According to r²SCAN, Al$_2$Ru$_3$B$_2$ (Cmmm) (spin-paired calculation) has a mass per unit volume of 7.31 g/cm3, an E$_{coh}$ of 5.70 eV per atom and an electronic DOS g(E$_F$) of 0.379 per eV per atom.
According to r²SCAN, AlAsO$_4$ (I4$_1$md) has a mass per unit volume of 5.12 g/cm3, a decomposition energy ΔE$_d$ (compound minus competing phases) of 22 meV atom⁻¹ and an E$_{coh}$ of 5.12 eV per atom. Experiment gives AlAsO4 (alarsite, P3121) a density of 3.32 g/cm³.
According to r²SCAN, AgSr$_2$LiH$_6$ (P4/mmm) has a mass per unit volume of 4.14 g/cm3, a decomposition energy ΔE$_d$ (compound minus competing phases) of 67 meV atom⁻¹ and an E$_{coh}$ of 2.64 eV per atom.
According to r²SCAN, WTi$_2$ (P$\bar{3}$m1) has a mass per unit volume of 9.50 g/cm3.
According to r2SCAN+rVV10, PdRb$_2$Te$_2$ (Immm) has a mass per unit volume of 5.12 g/cm3, a decomposition energy ΔE$_d$ (compound minus competing phases) of -31 meV atom⁻¹ and an E$_{coh}$ of 3.16 eV per atom.
According to r²SCAN, TaHfH$_4$ (P4/mmm) has a mass per unit volume of 12.38 g/cm3, a decomposition energy ΔE$_d$ (compound minus competing phases) of 33 meV atom⁻¹, an E$_{coh}$ of 4.26 eV per atom and an electronic DOS g(E$_F$) of 0.31 per eV per atom.
At the r²SCAN level, SnRuThLi (F$\bar{4}$3m) shows a mass per unit volume of 9.63 g/cm3, a decomposition energy ΔE$_d$ (compound minus competing phases) of 131 meV atom⁻¹, an E$_{coh}$ of 4.71 eV per atom and an electronic DOS g(E$_F$) of 1.26 per eV per atom.
According to r2SCAN+rVV10, InHgSbTe (R3m) has a mass per unit volume of 6.73 g/cm3, a decomposition energy ΔE$_d$ (compound minus competing phases) of 25 meV atom⁻¹, an E$_{coh}$ of 2.35 eV per atom and an electronic DOS g(E$_F$) of 0.00 per eV per atom.
At the r2SCAN+rVV10 level, SnCl$_2$ (Fm$\bar{3}$m) shows a mass per unit volume of 3.89 g/cm3 and an E$_{coh}$ of 3.18 eV per atom. Experimentally, SnCl2 (Pnma) has a cohesive energy of 870.6 kJ/mol (standard enthalpy of atomisation at 298 K). Experimentally, SnCl2 (phase not stated) has a density of 3.95 g/cm³ (orthorhombic).
At the r²SCAN level, Sn$_8$Ga$_5$KO$_{16}$ (I$\bar{4}$) shows a mass per unit volume of 4.09 g/cm3, a decomposition energy ΔE$_d$ (compound minus competing phases) of 155 meV atom⁻¹ and an E$_{coh}$ of 4.45 eV per atom.
At the r2SCAN+U+rVV10 level, MnSrBr$_4$ (P2/m) shows a mass per unit volume of 4.06 g/cm3 and a decomposition energy ΔE$_d$ (compound minus competing phases) of 71 meV atom⁻¹.
At the r2SCAN+rVV10 level, CaLu2Se4 (P2/m) shows a mass per unit volume of 6.26 g/cm3, a decomposition energy ΔE$_d$ (compound minus competing phases) of 11 meV atom⁻¹ and an E$_{coh}$ of 5.32 eV per atom. In experiments on CaLu2Se4 (rhombohedral), the density is 6.1 g/cm³ (X-ray).
According to r2SCAN+rVV10, RhTe$_6$Cl$_3$ (R$\bar{3}$c) has a mass per unit volume of 5.58 g/cm3, a decomposition energy ΔE$_d$ (compound minus competing phases) of -20 meV atom⁻¹ and an E$_{coh}$ of 2.97 eV per atom.
According to r2SCAN+rVV10, cubic perovskite CsGeBr$_3$ has a mass per unit volume of 4.46 g/cm3, a decomposition energy ΔE$_d$ (compound minus competing phases) of 10 meV atom⁻¹ and an E$_{coh}$ of 3.09 eV per atom.
At the r2SCAN+rVV10 level, Cs6Ca5In4Cl20 (P1) shows a mass per unit volume of 3.06 g/cm3, a decomposition energy ΔE$_d$ (compound minus competing phases) of 62 meV atom⁻¹ and an E$_{coh}$ of 3.74 eV per atom.
At the r²SCAN level, In$_3$Cd$_2$Sc (P$\bar{3}$m1) shows a mass per unit volume of 7.57 g/cm3, a decomposition energy ΔE$_d$ (compound minus competing phases) of 28 meV atom⁻¹, an E$_{coh}$ of 2.47 eV per atom and an electronic DOS g(E$_F$) of 0.34 per eV per atom.